Computed values

PBEsol gives Ag6ZnGa (P-6m2) (at 3 gigapascals) a reflectance at 589 nm of 81.93 %, a RI at 589 nm of 0.923, a k at 589 nm of 4.090, a RI at 193 nm of 1.031 and a k at 193 nm of 1.525. r2SCAN predicts that Nb2MoGe2Si4 (C2) (at 6 GPa) has a reflectance at 589 nm of 51.97 %, a RI at 589 nm of 5.037, a k at 589 nm of 2.346, a RI at 193 nm of 2.327 and a k at 193 nm of 3.547. PBEsol predicts that AgAlS2 (Amm2) (in the AgAlSe2 lattice) (remark: doubtful: a control may not isolate what it is meant to, or may not be quite as described) has a reflectance at 589 nm of 20.62 %, a RI at 589 nm of 2.587, a k at 589 nm of 0.411, a RI at 193 nm of 2.109 and a k at 193 nm of 1.679. As measured, unstrained AgAlS2 (chalcopyrite, I-42d) has a refractive index of 2.3. SCAN+rVV10 gives Sb3Al5PAs7 (Pm) a reflectance at 589 nm of 41.90 %, a RI at 589 nm of 3.829, a k at 589 nm of 1.744, a RI at 193 nm of 1.222 and a k at 193 nm of 2.371. r²SCAN-L predicts that Sc3CuO (P4/mbm) has a reflectance at 589 nm of 47.26 %, a RI at 589 nm of 2.412, a k at 589 nm of 2.579, a RI at 193 nm of 1.001 and a k at 193 nm of 1.679. PBEsol predicts that Y2FeC (Immm) (nonmagnetic calculation) has a reflectance at 589 nm of 45.65 %, a RI at 589 nm of 1.981, a k at 589 nm of 2.386, a RI at 193 nm of 1.369 and a k at 193 nm of 1.431. r²SCAN-L gives Hf2IrRhPd2Ga2 (P-4m2) a reflectance at 589 nm of 39.11 %, a RI at 589 nm of 3.121, a k at 589 nm of 1.876, a RI at 193 nm of 1.610 and a k at 193 nm of 2.385. r2SCAN gives cubic TiS2 (Fd-3m) (applied [001]–[110] shear of +2.25%) a reflectance at 589 nm of 43.62 %, a RI at 589 nm of 2.558, a k at 589 nm of 2.343, a RI at 193 nm of 0.984 and a k at 193 nm of 1.780. When unstrained TiS2 (P-3m1) is measured, the refractive index is 3.79 (at 589 nm, only one index listed). MS-B86bl predicts that Ti2NbMn3 (P4/mmm) has a reflectance at 589 nm of 56.77 %, a RI at 589 nm of 5.171, a k at 589 nm of 3.125, a RI at 193 nm of 0.726 and a k at 193 nm of 2.600. r2SCAN gives LaPt4Si (Cmmm) (in the LaNi4Si lattice) a reflectance at 589 nm of 62.29 %, a RI at 589 nm of 3.049, a k at 589 nm of 3.993, a RI at 193 nm of 1.978 and a k at 193 nm of 2.000. HSE06 predicts that Lu3O4At (P4/mmm) has a reflectance at 589 nm of 13.97 %, a RI at 589 nm of 2.193, a k at 589 nm of 0.000, a RI at 193 nm of 2.387 and a k at 193 nm of 1.020. M11-L gives TiCo2NiSi5 (P3m1) (+1.6% [11-20] uniaxial strain) a reflectance at 589 nm of 47.01 %, a RI at 589 nm of 4.128, a k at 589 nm of 2.205, a RI at 193 nm of 1.775 and a k at 193 nm of 2.668. rev-vdW-DF2 predicts that TiAsSe4 (P2/m) has a reflectance at 589 nm of 38.32 %, a RI at 589 nm of 2.888, a k at 589 nm of 1.901, a RI at 193 nm of 0.532 and a k at 193 nm of 1.557. PBEsol predicts that RePd6Au2 (C2/m) ((010) in-plane biaxial strain of +1%) has a reflectance at 589 nm of 69.22 %, a RI at 589 nm of 2.832, a k at 589 nm of 4.702, a RI at 193 nm of 1.124 and a k at 193 nm of 1.650. PBEsol predicts that CoNi3Ge2 (P4mm) (+0.8% biaxial strain in the (001) plane) has a reflectance at 589 nm of 57.30 %, a RI at 589 nm of 3.313, a k at 589 nm of 3.526, a RI at 193 nm of 1.416 and a k at 193 nm of 2.017. r2SCAN gives Pt3AgZn2 (P4/mmm) a reflectance at 589 nm of 55.64 %, a RI at 589 nm of 2.489, a k at 589 nm of 3.205 and a k at 193 nm of 1.619.